Computed values

* HfZr2GeO8 (space group P-4m2): MACE-MPA-0+D3(BJ) (machine-learned potential) volume 11.1 Å³/atom
* ZrGeHf2O8 (space group P3), at 8 GPa: MACE-MPA-0 (machine-learned potential) volume 19.4 Å³/atom